First-principles data

Q: What does HSE give for a Zn dopant on a Ga site in trigonal In$_3$GaAl$_4$P$_8$ [P3m1] (1-in-4 replacement)?
A: The calculated largest energy gap near the Fermi level is 1.926 eV and the calculated energy gap between occupied and unoccupied states is 0.000 eV.

Q: What does GGA-PBEsol give for the (11-20) face of hexagonal SrAuBi [P-6m2] (7.2 Å thick layer)?
A: The surface formation energy is 0.6 J/m2.